DFT results

Formula & Space group & Case & Method & Remark & Result \\
\hline
bare Si(100), with buckled dimers (p(2×2)) & - & reaction PH2(tBu) → PH(tBu)* + H* (PH2(tBu) = (tert-butyl)phosphine), 1.18 nm² cell, gas at 10 Pa & transition-state theory on HSE06-D3(BJ)//r2SCAN+rVV10 & r2SCAN+rVV10 missed its lab check on sticking probabilities; a by-product's leaving isn't counted; a lower path may exist; the product can fall back, so it assumes a further step that takes 1 s & log10(r_net / s⁻¹) per site at 150 °C, competing reactions neglected 4.4; log10(r_net / s⁻¹) per site at 250 °C, competing reactions neglected 4.0; log10(r_net / s⁻¹) per site at 350 °C, competing reactions neglected 3.4; log10(r_net / s⁻¹) per site at 450 °C, competing reactions neglected 2.7 \\
a-SiO2 functionalized with OH at 4.1 groups/nm² & - & Cl atom (in BCl2; bonded to B; one of 2 alike) of the adsorbed product of the step O-H* + BCl3 → O-BCl2* + HCl, coverage 0.69 per nm² & r2SCAN ΔSCF on r2SCAN+rVV10 geometries & its lab check passed, but had no case like this; one small patch, and a learned potential made the glass; the surface is metastable, as it has a lower form; the product may have lower forms & Cl 2p3/2 XPS binding energy referred to the vacuum level of the surface before adsorption and calibrated to a single measured peak 206.13 eV \\
SiH3SiH2SiH2(ads) → SiH2SiH2(ads) + SiH3(ads) on IrSi(011) with Si termination, axes b < a < c & - & - & RPBE//rev-vdW-DF2 & not checked against measurements; an adsorbate has partly split; a pose with a barely broken bond is lower & ΔE_rxn (species adsorbed separately) -0.99 eV \\
Si0.5Ge0.5(100)(2×1) with one Cl per dimer atom & - & etch step Cl2(g) → Cl (held as an anion, near the surface but with no covalent bond to it) + Cl (on the site's own Si and its neighbour Ge), with the surface's Si-Ge (the named bond) parted (the first reaction of Cl2 near the Si-Ge dimer bond of (*Ge)(*GeCl)(*Si)SiCl), 1.22 nm² cell & RPBE//r2SCAN+rVV10 & r2SCAN+rVV10 missed its lab check on barriers; another bond may react more easily; one random arrangement of the alloy & activation energy from the adsorbed state 0.99 eV; saddle-point energy relative to the separated reactants 1.11 eV; energy barrier for the back reaction 0.41 eV; effective barrier, defined as the largest rise from any state to a later state 1.11 eV \\
non-crystalline In–Ga–Zn oxide with [In]:[Ga]:[Zn] = 4:1:1 & - & O atom (bonded to 2 In and 1 Zn; 3.98 Å from the defect) at an O vacancy holding one H (charge +1; as H on metal; the missing O was bonded to 4 In; nearest metals In at 2.0 Å, In at 2.3 Å, In at 2.6 Å, In at 2.6 Å and In at 3.5 Å) & LAK on r2SCAN geometries & such values missed their lab check; a learned potential made the glass & ¹⁷O quadrupolar coupling constant C_Q 5.38 MHz \\
amorphous Al2O3 with 7.2 OH per 100 Å² of surface & - & reaction Mo(cht)(CO)3 → Mo(cht)(CO)2* + CO (Mo(cht)(CO)3 = tricarbonyl(cycloheptatriene)molybdenum) at a full inhibitor layer of acetic acid (bound by AcOH + OH* → C2H3O2* + H2O; 5.4 per nm²), 1.11 nm² cell & rev-vdW-DF2//r2SCAN+rVV10 & not checked against measurements; a surface atom is drawn up, over an unknown barrier; from a constrained structure, not a true saddle; one patch of a glass that a learned potential made; the reference layer relaxed to a lower form; the slab has a lower form & ΔE‡ relative to the separated reactants 3.20 eV; activation barrier from the adsorbed state 3.79 eV; increase in TS energy caused by the inhibitor, relative to the uninhibited surface, each at its best site 2.77 eV \\
bare Cu(111) versus methylated amorphous SiO2 (SiOCH model) with 2.8 Si-CH3 per nm² and 1.4 OH per nm² & - & initial uptake of bis(ethylcyclopentadienyl)ruthenium after the inhibitor hexafluoroacetylacetone (enol) (100 Pa; a full layer wherever it stays), precursor at 10 Pa & transition-state theory on optB88-vdW//r2SCAN+rVV10 (no better than guessing on published processes) & r2SCAN+rVV10 missed its lab check on sticking probabilities; first steps on ideal surfaces, not a film's selectivity; one patch of a glass that a learned potential made; the limits are for a further step that takes 1 s or no time; the slab may have a lower form; this approach missed its lab check on selectivity; uptake on Cu(111) may be too high; uptake on SiOCH may be too high & minimum log10 ratio of the uptake rate on Cu(111) to that on SiOCH at 150 °C 0.8; minimum log10 ratio of the uptake rate on Cu(111) to that on SiOCH at 250 °C 9.8; minimum log10 ratio of the uptake rate on Cu(111) to that on SiOCH at 350 °C 7.6; upper limit of log10 of the uptake rate on Cu(111) over that on SiOCH at 150 °C 4.5; upper limit of log10 of the uptake rate on Cu(111) over that on SiOCH at 250 °C 13.2; upper limit of log10 of the uptake rate on Cu(111) over that on SiOCH at 350 °C 10.4 \\
unsupported (0001) nanosheet of 6 cation layers taken from the wurtzite polymorph of AlN (P6_3mc) & - & 2×2 cell, with 3 × (NH2⁻ added on the positive face and H⁺ added on the negative face) per 33 Å² cell & one-shot HSE06 on r2SCAN+rVV10 orbitals and geometries & not checked against measurements & E_surf (mean of both faces, relative to the crystal and free NH3 at 0 K) 0.62 J m-2; energy relative to bulk wurtzite (P63mc) and isolated NH3 at 0 K 107.1 meV per cation \\
substitutional F at the O site in a-InGaZnO with In:Ga:Zn = 1:1:4 & - & at an O site originally bonded to Ga at 1.82 Å, Zn at 1.90 Å, Zn at 1.94 Å, Fermi level at the conduction band minimum, against ½F2 and ½O2 & DD-PBE0 & a learned potential made the glass; not checked against measurements; one site in one model & E_form, charge state +1 -0.04 eV; E_form, charge state -1 -0.03 eV \\
near-interfacial dangling bond on a C atom that replaces a top-layer Si and bonds to three other C atoms in SiO2-covered polar-face 4H-SiC (model 4) & - & 0.9 Å into the 4H-SiC from interface 1, the Si face, (0001), of 4H-SiC against SiO2, total charge 0, reaction: C• + H2 → C-H + H & r2SCAN + harmonic transition-state theory & one path at one site in one model; only H's modes are counted; no tunnelling; the same calculation in HSE06 missed its lab check & KIE (kH/kD) of the forward reaction at 125 °C 4.0; KIE (kH/kD) of the forward reaction at 400 °C 2.7; kr,H/kr,D at 125 °C 3.2; kr,H/kr,D at 400 °C 2.2 \\
β-Ga2O3 & C2/m & Sn on Ga's site, octahedral Ga site, charge +1, no free-carrier scattering, 1e20 defects/cm³ & PBEsol (partly with r2SCAN force constants) + T-matrix and Boltzmann transport & the same calculation in r2SCAN missed its lab check on dopants that give free carriers & average mass-only phonon-defect scattering rate at 1.5 THz 0.30 ns⁻¹; average mass-only phonon-defect scattering rate at 2 THz 1.4 ns⁻¹; average mass-only phonon-defect scattering rate at 3 THz 15 ns⁻¹; average mass-only phonon-defect scattering rate at 4 THz 25 ns⁻¹; average mass-only phonon-defect scattering rate at 6 THz 11 ns⁻¹ \\
gas-phase dissociation Al(CH2Ph)Cl2 → Al(CH2Ph)Cl + Cl & - & - & PBE0-D3(BJ)//ωB97X-D3(BJ) & not checked against measurements & BDE(0 K) 4.93 eV \\
third activated complex of the reaction in which NH3 splits the silicon–oxygen bond of Si(OSiH3)F2-OSiH3 (a cluster mimicking SiO2) in aqueous solution & - & 3 further explicit waters, etchant at 1 mol/L, associative path; at this point: 3 H transfers & B3LYP-D4/C-PCM & - & Si–O(leaving group) distance 1.793 Å; imaginary frequency magnitude 499 cm^-1 \\
the reaction CHCCH* → CHC* + CH* on Mo(110) & - & - & rev-vdW-DF2 & not checked against measurements & ΔE_rxn (species adsorbed separately) -0.78 eV \\
melt-quenched amorphous InGaZnO4 (quench rate 270 K/ps) & - & O atom (bonded to 3 Ga at 1.82 to 2.09 Å), defect-free, quenched sample 3 & HSE06 on r2SCAN geometries & such values missed their lab check; a learned potential made the glass & ¹⁷O quadrupolar coupling constant C_Q 5.23 MHz \\
polar orthorhombic (Pca21) ZrO2 with Ti on 6.25% of the cation sites & - & (111) film at +3% biaxial strain, one quasi-random Zr30Ti2O64 cell, single domain, axis 1 the long one and 3 along the polarization as counted from fluorite & DFT-LDA & not checked against measurements & C44 67 GPa; C55 -3 GPa; C66 75 GPa \\
Al2SiO5 in non-crystalline form & - & one Ar atom, at one cell's lowest site, centred 2.56 Å from the nearest atom of the undisturbed glass, closest contact Ar to O 2.73 Å & rev-vdW-DF2 on r2SCAN+rVV10 geometries & not checked against measurements; a learned potential made the glass & E(host + dissolved gas) − E(host) − E(free gas) 0.24 eV \\
Zn substituting for W in free-standing monolayer 2H-WS2 & - & - & r2SCAN+rVV10 & not checked against measurements & E_f(q = 0), μ_Zn = μ(hcp Zn), μ_W = μ(bcc W) 5.06 eV \\
loss of one H atom from adsorbed CHCHC(O)CHC to the Ru(0001) surface, leaving CCHC(O)CHC* and H* & - & - & optB88-vdW//rev-vdW-DF2 & not checked against measurements & ΔE_rxn (species adsorbed separately) -0.25 eV \\
gaseous ReI5 & - & name: rhenium pentaiodide & B2GP-PLYP-D3(BJ)//ωB97X-D3(BJ) & not checked against measurements; a ground state's spin is unsure & adiabatic IP (cation undergoes rearrangement) 8.12 eV \\
pair of neutral K and Se atoms in vacuum & - & lowest electronic state found, classical scattering by the repulsive part of the potential, by centre-of-mass energy & scalar-relativistic LDA & not checked against measurements & diffusion cross section at 100 eV 3.95 Å²; diffusion cross section at 300 eV 2.33 Å²; diffusion cross section at 1000 eV 1.13 Å²; diffusion cross section at 3000 eV 0.553 Å² \\
H interstitial in amorphous In-Zn-O (In:Zn = 1:5) & - & charge +1, as a hydroxyl whose O is bonded to Zn at 1.97 Å, Zn at 2.01 Å, Zn at 2.02 Å, with the next O 1.47 Å from H & r²SCAN & a learned potential made the glass; this method's wavenumbers just missed their lab check & harmonic O-H stretching frequency 2433 cm^-1; bond length d(O-H) 1.032 Å; Bader charge of H 0.62 e \\
Al(acac)I2 adsorbed on Al-terminated θ-CuAl2(001) & - & acac: acetylacetonate & rev-vdW-DF2 & this method missed its lab check on binding energies; an adsorbate has partly split & harmonic Gibbs free energy of adsorption at 10 Pa and 200 °C -0.72 eV; harmonic Gibbs free energy of adsorption at 10 Pa and 300 °C -0.40 eV; harmonic Gibbs free energy of adsorption at 10 Pa and 400 °C -0.08 eV \\
non-crystalline In–Ga–Zn oxide with [In]:[Ga]:[Zn] = 1:1:2 & - & O atom (bonded to 1 In, 1 Ga and 1 Zn; 2.85 Å from the defect) at interstitial H (charge -1; as H on metal; nearest metals Ga at 1.6 Å, Zn at 2.1 Å, Zn at 3.0 Å, In at 3.2 Å and Zn at 3.3 Å) & LAK on r2SCAN geometries & such values missed their lab check; a learned potential made the glass; usually not the lowest form at this charge; includes a lasting rearrangement of the glass & ¹⁷O quadrupolar coupling constant C_Q 4.07 MHz \\
Si4O5N2 in non-crystalline form & - & one He atom, at one cell's bottleneck, in a ring of 7 Si, 3 N and 4 O atoms, centred 2.21 Å from the nearest atom of the undisturbed glass, closest contact He to O 2.33 Å & r2SCAN+rVV10 & not checked against measurements; a learned potential made the glass & bottleneck energy of the easiest permeation path through the glass, relative to the permeant in vacuum 0.20 eV; diffusion barrier (highest point on the lowest-barrier path through the glass, relative to the lowest-energy site) 0.23 eV; ΔE_ZPE for the barrier to permeation 0.04 eV \\
the gas-phase reaction Ga(dmp)3 → Ga(dmp)2 + dmp & - & dmp: 3-dimethylaminopropyl & r2SCAN-D4//PBE0-D3(BJ) & not checked against measurements & bond strength as the dissociation enthalpy at T = 298 K 280.4 kJ/mol \\
monoclinic hafnium oxide & P21/c & Si-for-Hf substitution, net spin 1 μB at charge +1 and 0 μB at charge 0 & HISS + one-dimensional multiphonon theory with HSE06 coupling & the host also self-traps holes; near or past the s-wave limit, so it only shows fast capture; such values missed their lab check badly, and real capture can be far faster & direct multiphonon hole capture cross-section at room temperature, charge state 0 1.2e-14 cm² \\
free-standing ZrO2 slab (parent phase: non-polar orthorhombic Pbcn, orientation: (100), cation layers: 6) & - & indexed on a 5.0 × 5.6 × 5.2 Å cell, at +3% biaxial strain, bare & PBEsol on r2SCAN+rVV10 geometries & not checked against measurements; the Pbcn crystal isn't quite a minimum & E_surf (mean of both faces, relative to the equally strained crystal) 1.61 J m-2; excess energy over the strain-free bulk monoclinic polymorph (P21/c) 693.1 meV per cation; absolute electrostatic potential energy difference between the vacuum regions on either side of the slab 0.00 eV \\
β-Si3N4(0001) with 6.0 NH2/nm² and 6.0 NH/nm² & - & band of the antisymmetric N-H stretch of weakly hydrogen-bonded NH2 bonded to Si (one mode per cell) at the reacting site after the step N-H* + SiMe2(NMe2)2 → N-SiMe(NMe2)2* + CH4, 1.5 nm² cell & rev-vdW-DF2 & the product may have lower forms & average length of the stretching bonds 1.021 Å \\
CF3CF2CHF2 → C2F5 + CHF2 (gas phase) & - & parent molecule: 1,1,1,2,2,3,3-heptafluoropropane & r2SCAN-D4//ωB97X-D3(BJ) & not checked against measurements & BDE(0 K) 3.54 eV \\
gaseous Ru(CO)4(PMe3) & - & name: tetracarbonyl(trimethylphosphine)ruthenium & r2SCAN-D4//ωB97X-D3(BJ) & not checked against measurements; the ion is at best metastable; a dipole-bound anion wouldn't show in this basis & EA_adiab 0.20 eV \\
cleavage of the SiH(SH)–H bond in gas-phase SiH2(SH) & - & - & B2GP-PLYP-D3(BJ)//ωB97X-D3(BJ) & not checked against measurements & BDE(0 K) 2.27 eV \\